Computed values

crystal & space group & case & functional & remark & result & experiment \\
\hline
YPd2Si2 & I4/mmm & (100) surface, 12.3 Å film & hybrid DFT (HSE06) & - & DOS within ~0.2 eV of E$_{F}$ 0.520 states/eV per atom & - \\
rhombohedral LiFeO$_{3}$ & R-3, no. 148 & neutral Li-site vacancy, 40-atom supercell & PBEsol+DMFT & - & largest lasting magnetic moment of any d shell in the paramagnetic regime 2.766 Bohr magnetons; largest instantaneous d-electron local moment 3.050 Bohr magnetons & - \\
rhombohedral La$_{2}$CoSi & R3m, no. 160 & - & DFT (r2SCAN) & - & E$_{form}$ -0.44 eV/atom & - \\
TaW2MoSi8 & C2/m & - & DFT (r2SCAN) & - & cell parameter a 9.110 Å; b-axis lattice constant 9.116 Å; c-axis length 4.554 Å & - \\
Sr2PtZn & P21/m & (100) surface, 11.5 Å film & r2SCAN+SOC & doubtful: it includes the strain energy of another functional's geometry & γ$_{surf}$ 0.57 J m-2 & - \\
MnCoGe & P-62m & (10-10) surface, 5.3 Å film & hybrid DFT (HSE06) & doubtful: it includes the strain energy of another functional's geometry & γ$_{surf}$ 1.62 J m-2 & - \\
monoclinic Mg$_{2}$Cd$_{4}$Zn$_{2}$PTe$_{7}$ & Cm, no. 8 & long dopant–dopant distance & vdW-DF2 & doubtful: it includes the strain energy of another functional's geometry & pairwise interaction energy ΔE$_{int}$ (positive = repulsive) -0.006 eV & - \\
orthorhombic ordered In$_{0.5}$Ga$_{0.5}$Se & Pmma, no. 51 & Pb dopant on an In site, site fraction 1/8 & r2SCAN+D3(BJ) & doubtful & net spin magnetic moment per cell 0.111 Bohr magnetons; max. atomic spin moment m$_{s}$ 0.014 Bohr magnetons & - \\
LiO2Cl & - & S substituting for Cl in a sheet, 1 in 8 & DFT (r2SCAN) & - & net spin magnetic moment per cell 1 Bohr magnetons & - \\
tetragonal Li$_{2}$ZnHfS$_{4}$ & P-42m, no. 111 & - & DFT (r2SCAN) & - & calculated bandgap 2.59 eV & - \\
Na5CuO2S & P4/mmm & Ag substituting for Cu, 1 in 4 & PBEsol+D3(BJ) & doubtful: it includes the strain energy of another functional's geometry & substitutional energy 0.67 eV & - \\
Nb2TiMoC4 & I-4m2 & (100) surface, 4.4 Å film & HISS & doubtful & workfunction 3.30 eV & - \\
monoclinic Pt$_{4}$Pd$_{3}$Sb & C2/m, no. 12 & Pb dopant on a Sb site, site fraction 1/4 & DFT (r2SCAN) & doubtful: the k-mesh, or the interpolation on it, may be too coarse & DOS within ~0.4 eV of E$_{F}$ 0.967 states/eV per atom & - \\
Cu6InO8 & Fm-3m & - & rMS-RPBEl & - & DOS within ~0.4 eV of E$_{F}$ 0.433 states/eV per atom & - \\
cubic RhPt$_{3}$ (111) surface & Pm-3m, no. 221 & film thickness 6.7 Å & hybrid DFT (HSE06) & - & DOS within ~0.2 eV of E$_{F}$ 1.289 states/eV per atom & - \\
Sc2InAlN4 & P4/mmm & (110) surface, 8.9 Å film & hybrid DFT (HSE06) & - & ionisation energy 4.39 eV & - \\
cubic Al (001) surface & P4$_{1}$32, no. 213 & film thickness 8.7 Å & mBEEF & - & workfunction 4.26 eV & Al (fcc, Fm-3m): work function = 4.41 eV ((001) face) \\
Ga3Al3PAs5 & P1 & neutral Ga vacancy (site 2 of 3), 24-atom cell & SCAN & doubtful: the moment doesn't fit the electron count, so bands are partly filled on this k-mesh & net spin magnetic moment per cell 0.729 Bohr magnetons; max. atomic spin moment m$_{s}$ 0.210 Bohr magnetons & - \\
tetragonal Sr$_{3}$Fe$_{2}$O$_{4}$Cl$_{2}$ & I4/mmm, no. 139 & neutral Sr-site vacancy (8-fold site), supercell size: 33 atoms, reference: pure elements & DFT-PBEsol & - & E$_{f}$ 4.30 eV & - \\
trigonal HfV$_{8}$Mo$_{2}$W & P3m1, no. 156 & - & PET-OMat-S (machine-learned potential) & - & E$_{form}$ -0.01 eV/atom & - \\
trigonal CaZnIn & P31m, no. 157 & neutral In on the Zn site, 27-atom supercell & DFT (LDA) & - & DOS within ~0.4 eV of E$_{F}$ 0.565 states/eV per atom & - \\
rhombohedral ordered Ge$_{1.5}$Si$_{1.5}$N$_{4}$ & R3, no. 146 & In dopant on a Ge site, site fraction 1/6 & hybrid DFT (HSE06) & - & calculated largest gap near E$_{F}$ 2.914 eV; calculated ε(lowest unoccupied) − ε(highest occupied) 1.049 eV; net spin magnetic moment per cell 1 Bohr magnetons; max. atomic spin moment m$_{s}$ 0.500 Bohr magnetons & - \\
monoclinic CsAuSe$_{2}$S (001) surface & C2/c, no. 15 & film thickness 7.0 Å & PET-OMat-S (machine-learned potential) & - & γ$_{surf}$ 0.04 J m-2 & - \\
monoclinic Y$_{5}$Ir$_{3}$ & Cc, no. 9 & - & DFT-PBEsol & - & DOS within ~0.4 eV of E$_{F}$ 0.739 states/eV per atom & - \\